Simulation summary

hydroxylated wurtzite ZnO(10-10), with 3.0 terminal OH, 3.0 bridging OH and 3.0 H2O per nm², etch step *Zn + *OH + HF(g) → *Zn-F + H2O(g) (HF turning OH into H2O), 1.34 nm² cell
functional: RPBE//r²SCAN+rVV10
remark: not checked against measurements
adsorption energy before reaction (negative if bound): -0.55 eV
reaction energy (from the separated reactants to the separated products): -0.39 eV
reaction energy (from the separated reactants to the adsorbed products, before desorption): -0.69 eV
desorption energy of the gaseous product: 0.29 eV

wurtzite CdSe, Au atom occupying a Cd lattice site, μi = μi(pure element) for every species
functional: DFT-HSE06
remark: not checked against measurements
formation energy with Fermi level in mid gap: 2.46 eV
most stable charge with Fermi level in mid gap: -1 e
formation energy with Fermi level at valence band top (charge 0): 2.56 eV
formation energy with Fermi level at valence band top (charge -1): 3.25 eV

zero-bias junction of w-ZnO(0001) with Hf-terminated HfN(111) on both sides, film: 8 cation layers, single domain, electrodes: rock-salt HfN strained to film
functional: PBEsol with a finer k-mesh on r²SCAN+rVV10 geometries
remark: the same calculation in HSE06 missed its lab check; an interface reacted; sensitive to the k-mesh; a band edge is near the Fermi level in r2SCAN+rVV10, so carriers may spill into the film
electron barrier (interface that the polarization points away from): -0.51 eV
electron barrier (interface that the polarization points toward): -0.44 eV
hole barrier (interface that the polarization points away from): 1.22 eV
hole barrier (interface that the polarization points toward): 1.15 eV

loss of one F atom from adsorbed PtF3 to the Pt(111) surface, leaving PtF2* and F*
functional: optB88-vdW//rev-vdW-DF2
remark: the same calculation in rev-vdW-DF2 missed its lab check
activation barrier from the adsorbed reactant: 0.91 eV

the gas-phase ion-pair formation e⁻ + SeH(OSiMe3) → Se(OSiMe3)⁺ + H⁻ + e⁻
functional: CCSD(T)//ωB97X-D3(BJ)
remark: not checked against measurements
thermochemical threshold energy at 0 K: 10.36 eV

amorphous gallium-zinc oxide (1:5 Ga:Zn), Zn atom (bonded to 4 O at 1.92 to 2.26 Å), undefected host, quenched structure no. 6
functional: HSE06 on r²SCAN geometries
remark: such values missed their lab check; a learned potential made the glass
quadrupole coupling C_Q of ⁶⁷Zn: 34.2 MHz

amorphous gallium-zinc oxide (1:2 Ga:Zn), O atom (bonded to 1 Ga and 2 Zn; 3.63 Å from the defect) at an O vacancy (charge 0; the missing O was bonded to 1 Ga and 2 Zn; nearest metals Zn at 1.3 Å, Ga at 1.6 Å, Zn at 2.2 Å, Zn at 3.4 Å and Ga at 3.4 Å)
functional: LAK on r²SCAN geometries
remark: such values missed their lab check; a learned potential made the glass
quadrupole coupling C_Q of ¹⁷O: 4.64 MHz

[Au(C2HO4)(H2O)3]²⁺(aq), square planar, singlet, ligand bound by 1 carboxyl O, protonated at carboxyl O; ligand, in any protonation state: oxalate
functional: ωB97M-V/SMD//B3LYP-D4 with no outer waters
Wiberg bond order from Au to the ligand's carboxyl O: 0.49
lowest Wiberg bond order from Au to water: 0.35
highest Wiberg bond order from Au to water: 0.43